{"formula": "TaWN2", "sg": "Cmc21", "case": "(110) surface, 12.2 Å film", "xc": "HISS", "calculated energy band gap [eV]": 0.00}
{"formula": "In5NP2As2", "sg": "Cm, No. 8", "case": "(010) facet, slab thickness = 6.1 Å", "xc": "HISS", "calculated energy band gap [eV]": 1.76}
{"formula": "Co2NiGa3", "sg": "P4/mmm, No. 123", "case": "(110) facet, slab thickness = 5.9 Å", "xc": "HISS", "calculated energy band gap [eV]": 0.00}
{"formula": "YVSe4", "sg": "I41/a, No. 88", "xc": "revTPSS", "calculated energy band gap [eV]": 0.24}
{"formula": "GdFe2B2", "sg": "I4/mmm", "case": "(100) surface, 5.4 Å film", "xc": "DFT (PBEsol)", "calculated energy band gap [eV]": 0.00}
{"formula": "In2BP3", "sg": "I-4m2, No. 119", "xc": "DFT (LDA)", "calculated energy band gap [eV]": 0.27}
{"formula": "Ba3Sr3Mg2", "sg": "C2/m", "xc": "vdW-DF-cx", "calculated energy band gap [eV]": 0.00}
{"formula": "Sc4SiTe3", "sg": "I4/mmm", "xc": "hybrid DFT (HSE06)", "calculated energy band gap [eV]": 0.00}
{"formula": "YScSn", "sg": "P4/nmm, No. 129", "case": "(100) facet, slab thickness = 10.9 Å", "xc": "BEEF-vdW", "calculated energy band gap [eV]": 0.00}
{"formula": "InPd4Sb3", "sg": "Imm2, No. 44", "case": "(010) facet, slab thickness = 16.8 Å", "xc": "DFT (PBEsol)", "calculated energy band gap [eV]": 0.00}
{"formula": "Ca2Pd3", "sg": "P4/mbm, No. 127", "case": "(101) facet, slab thickness = 10.7 Å", "xc": "DFT (PBEsol)", "calculated energy band gap [eV]": 0.00}
{"formula": "SiSb2Te4", "sg": "R-3m", "case": "sheet, 2 layers", "xc": "hybrid DFT (HSE06)", "calculated energy band gap [eV]": 0.60}